First-principles data

Calculations on CoFeTi6 (Amm2, orthorhombic) with r2SCAN yield a total magnetic moment per atom of 0.00 Bohr magnetons per atom.
Calculations on FePa(PO4)2 (P-1) with r2SCAN+U yield a total magnetic moment per atom of 0.00 Bohr magnetons per atom.
Calculations on CrP4 (Cc) with r2SCAN yield a total magnetic moment per atom of 0.00 Bohr magnetons per atom.
Calculations on AmH8KN4 (C2/c, monoclinic) with r2SCAN yield a total magnetic moment per atom of 0.43 Bohr magnetons per atom.
Calculations on CoFe2Se4 (C2/m, monoclinic) with r2SCAN yield a total magnetic moment per atom of 0.00 Bohr magnetons per atom.
With r2SCAN+U, we obtain for BiCa2NiO6 (P2_1/m, monoclinic) a total magnetic moment per atom of 0.10 Bohr magnetons per atom.
Calculations on lithium hypomanganate (Li3MnO4) (Pmn2_1, orthorhombic) with r2SCAN+U yield a total magnetic moment per atom of 0.25 Bohr magnetons per atom.
With r2SCAN+U, we obtain for CdMgNp2O8 (Cmmm, orthorhombic) a total magnetic moment per atom of 0.00 Bohr magnetons per atom.
Calculations on Fe4GeMn2Si (R-3m, rhombohedral) with r2SCAN yield a total magnetic moment per atom of 0.00 Bohr magnetons per atom.
Calculations on chromium diarsenide (CrAs2) (Pnnm, orthorhombic) with r2SCAN yield a total magnetic moment per atom of 0.00 Bohr magnetons per atom.
Calculations on AlGa2V8 (C2/m, monoclinic) with r2SCAN yield a total magnetic moment per atom of 0.00 Bohr magnetons per atom.
Calculations on ZrFe2BC (Cmcm) with r2SCAN yield a total magnetic moment per atom of 0.00 Bohr magnetons per atom.
Calculations on CKO7PV (P2_1, monoclinic) with r2SCAN+U yield a total magnetic moment per atom of 0.09 Bohr magnetons per atom.
With r2SCAN, we obtain for AsNiV (Pnma, orthorhombic) a total magnetic moment per atom of 0.00 Bohr magnetons per atom.
Calculations on V2MoIn (P4/mmm) with r2SCAN yield a total magnetic moment per atom of 0.00 Bohr magnetons per atom.
Calculations on Ce3LiS4 (Pm-3m, cubic) with r2SCAN yield a total magnetic moment per atom of 0.00 Bohr magnetons per atom.
Calculations on AgGa2Sc6 (P4_2/mnm, tetragonal) with r2SCAN yield a total magnetic moment per atom of 0.00 Bohr magnetons per atom.
With r2SCAN, we obtain for Co2FePt6 (C2/m, monoclinic) a total magnetic moment per atom of 1.05 Bohr magnetons per atom.
With r2SCAN, we obtain for CrMo2V (F-43m, cubic) a total magnetic moment per atom of 0.13 Bohr magnetons per atom.
With r2SCAN, we obtain for LaCo2Ga (R-3m) a total magnetic moment per atom of 0.00 Bohr magnetons per atom.
Calculations on Fe2P5O16 (P2/c) with r2SCAN+U yield a total magnetic moment per atom of 0.39 Bohr magnetons per atom.
With r2SCAN, we obtain for Li8Se6U (R-3, rhombohedral) a total magnetic moment per atom of 0.00 Bohr magnetons per atom.
With r2SCAN, we obtain for Co2Ni4Rh3 (P-1, triclinic) a total magnetic moment per atom of 1.12 Bohr magnetons per atom.
Calculations on La6Au2S (P21/c) with r2SCAN yield a total magnetic moment per atom of 0.17 Bohr magnetons per atom.
Calculations on Cr3NaO8 (C2/m, monoclinic) with r2SCAN+U yield a total magnetic moment per atom of 0.00 Bohr magnetons per atom.
Calculations on HgMo(SO4)2 (R-3) with r2SCAN+U yield a total magnetic moment per atom of 0.00 Bohr magnetons per atom.
Calculations on Sc2HfP2 (P4/mbm) with r2SCAN yield a total magnetic moment per atom of 0.00 Bohr magnetons per atom.
Calculations on As2CoMnSr (I-4m2, tetragonal) with r2SCAN yield a total magnetic moment per atom of 0.00 Bohr magnetons per atom.
With r2SCAN, we obtain for Cr2IrRh (Pmmm, orthorhombic) a total magnetic moment per atom of 0.00 Bohr magnetons per atom.
Calculations on Cl9Cu2K3 (P-3m1, trigonal) with r2SCAN yield a total magnetic moment per atom of 0.00 Bohr magnetons per atom.
Calculations on Ba6Nb5S17 (P1, triclinic) with r2SCAN+rVV10 yield a total magnetic moment per atom of 0.00 Bohr magnetons per atom.
Calculations on Mn4NbP2 (P4_2/mnm, tetragonal) with r2SCAN yield a total magnetic moment per atom of 0.00 Bohr magnetons per atom.